Computed values

- YTl2BiSeS3 [Pm, no. 6]: r2SCAN (remark: without LO-TO splitting) ω_max(Γ) 248 cm⁻¹
- MgCd2Hg2Te5 [Imm2, no. 44]: HSE06 volume 35.0 Å3/atom
- WO2Cl2 [Pmc21], -1% biaxial strain in the (100) plane: rVV10 volume 23.6 Å3/atom
- HfMo3C4 [Cmmm, no. 65]: r2SCAN+D3(BJ) formation enthalpy -0.23 eV per atom